Computed values

A surface N atom (bonded to 3 Al, and to Hf of the adsorbate; 0.2 Å above the adsorbate-free surface's top heavy atom; one of 2 alike) beside reacted HfCp(NMe2)3 (split into C9H17HfN2 (on Al and N) and C2H6N (on Al)) on bare (10-10) face of AlN (areal coverage of 0.59 per square nanometer) was studied in HSE06 ΔSCF on r²SCAN+rVV10 geometries (remark: its lab check passed, but had no case like this; other products may be lower), where its EB(N 1s) (adsorbate-free surface E_vac = 0, calibrated to one experimental line) equals 401.10 eV and its N 1s CLS relative to the substrate component equals -0.02 eV.
An N atom (in C7H11HfN; bonded to 2 C and Hf, and to Zr of the surface) of the adsorbed product of the step O-H* + O-Hf(C5H5)(NMe2)2* → (O)2Hf(C5H5)(NMe2)* + HNMe2 (earlier: HfCp(NMe2)3 binds at O-H and loses NMe2 as HNMe2) on hydroxylated monoclinic ZrO2(001), with 7.5 bridging OH per nm² (coverage 0.93 per nm²) was studied in r²SCAN ΔSCF on r²SCAN+rVV10 geometries (remark: its lab check passed, but had no case like this; the product may have lower forms), where its EB(N 1s) (adsorbate-free surface E_vac = 0, calibrated to one experimental line) equals 402.84 eV.
Within LAK ΔSCF on r²SCAN geometries, an N atom (bonded to 5 Ti at 2.06 to 2.10 Å; 2.2 Å from the defect's centre; 4.3 Å into the electrode from the electrode's outer plane) at a Ti vacancy (4.3 Å into the electrode from the electrode's outer plane) in a stack of monoclinic ZrO2(010) sandwiched between TiN(001) electrodes with an excess of 5.5 O atoms/nm² (remark: atoms' shifts narrowly missed their lab check; one small model of the interface) is found to have a N 1s CEBE (zero at EF, scale calibrated to one measured line) of 396.45 eV and a N 1s binding energy shift with respect to the average peak position within the electrode without the defect of -0.67 eV.
Within PBEsol ΔSCF on r²SCAN+rVV10 geometries, an N atom (bonded to 3 C and Al) of intact adsorbed AlH3(NMe3) on bare Cu(111) (coverage 1.14 per nm²) (remark: its lab check passed, but had no case like this; at best metastable, as a reacted form is lower; the hole is probably overscreened in this small cell) is found to have a BE(N 1s) relative to the Fermi edge with single-line experimental calibration of 401.46 eV.
A surface N atom (bonded to 3 Si; 2.0 Å below the adsorbate-free surface's top heavy atom; N-Si 1.74 to 1.77 Å; one of 2 alike) beside reacted SiH4 (split into SiH3 (on N) and H (on Si)) on clean (10-10) surface of β-Si3N4 (areal coverage of 0.76 per square nanometer) was studied in PBEsol ΔSCF on r²SCAN+rVV10 geometries (remark: its lab check passed, but had no case like this; other products may be lower), where its EB(N 1s) (adsorbate-free surface E_vac = 0, calibrated to one experimental line) equals 403.38 eV and its N 1s CLS relative to the substrate component equals -0.28 eV.
Within PBEsol ΔSCF on r²SCAN+rVV10 geometries, an N atom (bonded to 2 C and Si) of intact adsorbed SiH2(NEt2)2 on amorphous Al2O3 with 7.2 OH groups/nm² (areal coverage of 0.45 per square nanometer) (remark: its lab check passed, but had no case like this; one small patch, and a learned potential made the glass; the surface is metastable, as it has a lower form) is found to have an EB(N 1s) (adsorbate-free surface E_vac = 0, calibrated to one experimental line) of 403.88 eV.
Within HSE06 ΔSCF on r²SCAN+rVV10 geometries, an N atom (in C4H12GaN2; bonded to 2 C and Ga, and to Zn of the surface) of the adsorbed product of the step O-H* + Ga(NMe2)3 → O-Ga(NMe2)2* + HNMe2 on hydroxylated wurtzite ZnO(0001) with a bridging OH density of 5.6 × 10¹⁴ cm⁻² (areal coverage of 0.92 per square nanometer) (remark: its lab check passed, but had no case like this; the slab has an unscreened polarization field; the slab's own field lowers the top's lines by roughly 0.2 eV against the substrate's; the product may have lower forms) is found to have an EB(N 1s) (adsorbate-free surface E_vac = 0, calibrated to one experimental line) of 401.68 eV.
An N atom (in NH; bonded to H, and to C and Si of the surface; accepting an H bond from O, donating an H bond to O) of reacted NH (turned into CH4N (with CH3 from the slab, on Si)) on α-cristobalite SiO2(101) with 2.4 OSiMe3 and 2.4 OH per nm² (coverage 0.61 per nm²) was studied in PBEsol ΔSCF on r²SCAN+rVV10 geometries (remark: its lab check passed, but had no case like this; one of several forms of this termination; other products may be lower), where its EB(N 1s) (adsorbate-free surface E_vac = 0, calibrated to one experimental line) equals 403.59 eV.
A surface N atom (bonded to 2 H and Si, and to Hf of the adsorbate; level with the adsorbate-free surface's top heavy atom; one of 2 alike) beside intact adsorbed HfBr4 on a-Si2N2O terminated by NH2 (1.7 nm⁻²), OH (3.4 nm⁻²) and NH (3.4 nm⁻²) (areal coverage of 0.85 per square nanometer) was studied in HSE06 ΔSCF on r²SCAN+rVV10 geometries (remark: its lab check passed, but had no case like this; one small patch, and a learned potential made the glass; the surface is metastable, as it has a lower form), where its EB(N 1s) (adsorbate-free surface E_vac = 0, calibrated to one experimental line) equals 404.44 eV and its N 1s CLS relative to the substrate component equals 2.17 eV.
Within r²SCAN ΔSCF on r²SCAN+rVV10 geometries, an N atom (bonded to 2 C and Hf; one of 2 alike) of intact adsorbed Hf(NMe2)4 on monoclinic HfO2(001) after fluorination, with 7.6 F atoms/nm² in bridge sites (areal coverage of 0.95 per square nanometer) (remark: its lab check passed, but had no case like this; one of several forms of this termination; the surface is metastable, as it has a lower form) is found to have an EB(N 1s) (adsorbate-free surface E_vac = 0, calibrated to one experimental line) of 403.29 eV.
An N atom (bonded to 2 C and Hf; one of 2 alike) of intact adsorbed Hf(NEtMe)4 on clean Si(100)-p(2×2) with buckled dimers (areal coverage of 0.42 per square nanometer) was studied in r²SCAN ΔSCF on r²SCAN+rVV10 geometries (remark: its lab check passed, but had no case like this), where its EB(N 1s) (adsorbate-free surface E_vac = 0, calibrated to one experimental line) equals 402.98 eV.
Within LAK ΔSCF on r²SCAN geometries, an N atom (bonded to 5 Ta at 2.07 to 2.70 Å; 3.2 Å from the defect's centre; in the electrode's outer plane) at C on O's site (2.2 Å into the monoclinic HfO2(001) from the electrode's outer plane) in a stack of m-HfO2(001) between two TaN(001) contacts (remark: atoms' shifts narrowly missed their lab check; one small model of the interface; the stack has a lower, rebuilt form) is found to have a N 1s CEBE (zero at EF, scale calibrated to one measured line) of 397.25 eV and a N 1s binding energy shift with respect to the average peak position within the electrode without the defect of -0.39 eV.